| formula | space group | method | remark | heat of formation [eV/atom] |
|---|---|---|---|---|
| RbLi2Sb | R3m | PET-OMat-S (machine-learned potential) | - | -0.5 |
| Mo6RuCo | Pm-3 | r²SCAN+rVV10 | - | 0.1 |
| Sn3S2Se4 | P3m1 | LDA | - | -0.4 |
| RbMoSO6 | P312 | GGA-PBEsol | doubtful | -1.5 |